DFT results

The recoil ejection of O from the surface of HfO₂(-111) (monoclinic, fluorinated, 18.3 F/nm²) (O recoil of 14.48 eV, one trajectory, polar 50° from the outward normal, azimuth random among open directions, O 1.84 Å below the topmost atom with 3 bonds to surface Hf atoms, 1.31 nm² cell, 0 K) was studied in r²SCAN molecular dynamics, where its force pulling the O back (at 6.29 fs) equals 1.53 eV/Å, its force pulling the O back (at 12.75 fs) equals 4.67 eV/Å, its force pulling the O back (at 20.53 fs) equals 1.84 eV/Å, its force pulling the O back (at 30.8 fs) equals 1.28 eV/Å, its force pulling the O back (at 41.67 fs) equals 0.87 eV/Å and its force pulling the O back (at 54.49 fs) equals 0.30 eV/Å.

Within r²SCAN molecular dynamics, the recoil ejection of O from the surface of reconstructed β-Ga₂O₃(010) surface, free of adsorbates (PKA: O with 3 O–Ga bonds to the surface, depth from topmost atom: 1.53 Å, E_PKA = 8.658 eV, direction: outward normal, cell: 1.37 nm², temperature: 0 K, one trajectory) is found to have a force pulling the O back (at 5.49 fs) of 7.36 eV/Å, a force pulling the O back (at 12.27 fs) of 4.97 eV/Å, a force pulling the O back (at 21.73 fs) of 1.90 eV/Å, a force pulling the O back (at 36.92 fs) of 1.00 eV/Å, a force pulling the O back (at 56.79 fs) of 0.37 eV/Å and a force pulling the O back (at 77.79 fs) of 0.35 eV/Å.